Calculations on Be2TeSe in I-42d with r²SCAN+rVV10 yield a static dielectric constant for point-charge screening of 8.0.

Calculations on Ba2S3 in I41md with r²SCAN+rVV10 yield a static dielectric constant for point-charge screening of 12.7.

Calculations on Y6WO12 in R-3 with r2SCAN yield a static dielectric constant for point-charge screening of 22.1.

With r²SCAN+rVV10, we obtain for Al2SiTe in I-42d a static dielectric constant for point-charge screening of 11.9.

With r2SCAN, we obtain for α-Zn3V2O8 a static dielectric constant for point-charge screening of 13.1.

Calculations on SbAs3Se6 in P-1 with r²SCAN+rVV10 yield a static dielectric constant for point-charge screening of 12.4.

With r2SCAN, we obtain for KCu2NbSe4 in Ama2 a static dielectric constant for point-charge screening of 11.7.

With r2SCAN, we obtain for AgGaGe2Se6 in Cc a static dielectric constant for point-charge screening of 9.9.